{"compound": "non-crystalline SiO2 with 4.1 surface OH groups per square nanometer", "system": "bis(cyclopentadienyl)ruthenium adsorbed on a full inhibitor layer of acetic acid (bound by AcOH + OH* → C2H3O2* + H2O; 3.4 per nm²), 1.45 nm² supercell", "method": "transition-state theory on r²SCAN+rVV10", "remark": "not checked against measurements; one patch of a glass that a learned potential made; the slab has a lower form; with estimated vibrations", "Arrhenius desorption activation energy of the intact molecule at 250 °C [eV]": 0.57, "log10 of the desorption prefactor of the molecularly adsorbed species in s⁻¹ at 250 °C": 16.3, "log10 of the first-order rate constant for molecular desorption in s⁻¹ at 150 °C": 9.5, "log10 of the first-order rate constant for molecular desorption in s⁻¹ at 250 °C": 10.8, "log10 of the first-order rate constant for molecular desorption in s⁻¹ at 350 °C": 11.7}